HSE06 run on Ba5SrC12O12N12 (space group P-1) finished: calculated bandgap = 6.03 eV
r²SCAN, of the electrons alone, at long wavelengths run on Bi4HgSe7 (space group C2/m, no. 12) finished: birefringence magnitude = 0.596, refraction index = 3.891
r2SCAN run on Y2NS (space group R-3m, no. 166) finished: volume = 17.7 Å³ per atom
r2SCAN run on LaBN (space group Cmcm) finished: electronic density of states at the Fermi level N(EF) = 0.28 per eV per atom
PBEsol run on LiBiSe2 (space group R-3m) finished: high-frequency dielectric constant ε∞ = 12.78, lowest optical phonon frequency at Γ = 69 1/cm, highest Γ-point phonon frequency including LO–TO splitting = 288 1/cm, mean polar phonon frequency = 75 1/cm
r2SCAN run on La3Mg2Ag3Cd (space group Amm2, no. 38), (013) slab finished: E_surf = 0.92 J/m^2
r2SCAN run on PbCdI4 (space group P2/m, no. 10) finished: electron density-of-states effective mass = 0.88 mₑ, m*e along the lightest axis = 0.48 mₑ, maximum directional electron effective mass = 0.73 mₑ, energy of the next band above the CBM at the same k-point, relative to the CBM = 1.12 eV, valence-band DOS effective mass = 2.18 mₑ, hole effective mass in the lightest direction = 0.87 mₑ
HSE06 run on BiBr (space group C2/m) finished: calculated bandgap = 1.14 eV
r²SCAN+rVV10 with independent particles and HSE06's gap, where absorption reaches 1 per μm run on tetragonal silver gallium sulfide finished: threshold energy hν for an absorption coefficient of 1 per micron = 2.42 eV
r²SCAN+rVV10 run on PtRhSeBr5 (space group P-1) finished: volume = 25.9 Å³ per atom
PBE0 run on NaLiNb2O6 (space group R3, no. 146) finished: volume = 11.4 Å³ per atom
HSE06 run on CdIn2I4 (space group P21, no. 4) finished: calculated direct gap Eg^dir = 2.55 eV
r²SCAN+rVV10 run on Zn(OH)Br (space group P21, no. 4) finished: volume = 17.0 Å³ per atom
r2SCAN run on Sr2IrH5 (space group I4mm, no. 107) finished: formation energy from the elements = -0.70 eV per atom
r2SCAN run on ThSeS (space group Pnma, no. 62) finished: calculated direct gap Eg^dir = 0.87 eV
r2SCAN run on Y2SbS (space group R-3m, no. 166) finished: volume = 25.3 Å³ per atom
r2SCAN run on HfNbP (space group Pnma, no. 62) finished: degree of current spin polarization (negative when minority-spin dominated) = 0.0 %, ħω_p (minimum over directions) = 2.95 eV, ωp (maximum over directions) = 3.62 eV, ρλ product = 18.6 10⁻¹⁶ Ω m², best-axis ρλ product = 16.3 10⁻¹⁶ Ω m², (ρλ)_max (worst axis) = 23.8 10⁻¹⁶ Ω m²
r2SCAN run on MgNb2W2O12 (space group R3, no. 146) finished: static εr = 115.8
HSE06 run on lead metatantalate (space group P-31m, no. 162) finished: volume = 14.6 Å³ per atom
r2SCAN run on NaMo6S8 (space group P-3, no. 147) finished: Fermi velocity (RMS average) = 1.62 10⁵ m/s, plasma frequency anisotropy ωp,max/ωp,min = 2.91
at 0 K, r²SCAN run on CsAlSbBr7 (space group Cm, no. 8) finished: maximum clamped Pockels coefficient r^S = 7.00 pm/V, maximum clamped electro-optic figure of merit n³r = 34.7 pm/V, max. n³r^S/ε (ε parallel to the field) = 5.67 pm/V
r²SCAN with independent particles and HSE06's gap run on Ca3MgTiN4 (space group Pnna, no. 52) finished: high-frequency dielectric constant ε∞ in the independent-particle approximation = 5.24, Abbe no. = 14.9, polarization anisotropy of the absorption onset = 0.40 eV, optical absorption coefficient α at 589 nm = 0.00 per μm
r2SCAN run on gallium oxide (space group Pbcn, no. 60) finished: r2SCAN Boltzmann-transport lattice thermal conductivity κl along the best-conducting direction at 300 K = 10.11 W/(m K), phonon mean-free-path at a normalised accumulated thermal conductivity of 0.5 at 300 K (Peierls–Boltzmann equation, r²SCAN) = 36.8 nm, average lattice thermal conductivity κL at 300 K without isotope scattering (Boltzmann transport equation, r2SCAN) = 9.57 W/(m K), four-phonon (4ph) share of scattering among the phonons responsible for heat transport at 300 K from the Peierls–Boltzmann equation in r2SCAN = 4 %
PBEsol run on La3SiH4 (space group P4/mmm) finished: room-temperature resistivity = 56.3 micro-ohm cm
r²SCAN+D4 run on GeOF2 (space group C2/c, no. 15) finished: formation energy from the elements = -2.23 eV per atom
LDA run on SrPd9As2P3 (space group P63/mmc, no. 194), compare: mixture finished: calculated Eg (LDA) = 0.00 eV
r²SCAN+rVV10 run on LuIn11P12S48 (space group P2), no spin finished: shear modulus μ = 12.5 GPa, elastic modulus (E) = 32.4 GPa
r2SCAN run on KSrBiBr2 (space group P4/nmm, no. 129) finished: spectral width of the transparent region above the lowest plasmon frequency = 0.23 eV, hyperbolic bandwidth = 2.02 eV, C* = 57, L* = 71, color coordinate a* = 14, yellowness (b*) = 55
r2SCAN run on BaMgIn3 (space group I-4m2, no. 119) finished: volume = 29.5 Å³ per atom
r²SCAN+rVV10 run on BaTlPbBi (space group Pmmm) finished: formation energy from the elements = -0.54 eV per atom
r²SCAN+rVV10 run on Nb2SnSb3 (space group Fmm2, no. 42) finished: mass density = 8.46 g/cm^3, cohesion energy = 4.50 eV per atom, electronic density of states at the Fermi level N(EF) = 0.531 per eV per atom
PBEsol with independent particles and HSE06's gap, where absorption reaches 1 per μm run on LuAcS3 (space group Pnma, no. 62), gap: HSE06, wavelength: 589, thickness: 500 (remark: 1.43 eV above the gap) finished: threshold energy hν for an absorption coefficient of 1 per micron = 2.89 eV